formula; case; functional; remark; harmonic wavenumber [1/cm]; harmonic frequency with H replaced by D [1/cm]
hydroxylated α-cristobalite SiO2(101) (single silanols, 4.9 OH/nm²); "band of the C-C stretch of CH bonded to two C and Ru (the lower in wavenumber of 2 such; one mode per cell) at the reacting site after the step O-H* + RuCpEt(CO)2 → O-Ru(C5H5)(CO)2* + C2H6, 1.6 nm² cell"; r²SCAN+rVV10; "such values missed their lab check in r2SCAN+rVV10; the product may have lower forms"; 1130; 1070